MgPt5 [Cmmm], +1.5% uniaxial strain along [100], other dimensions held; EAM (force field); lowest optical phonon at the zone centre (negative if imaginary) 74.79 cm⁻¹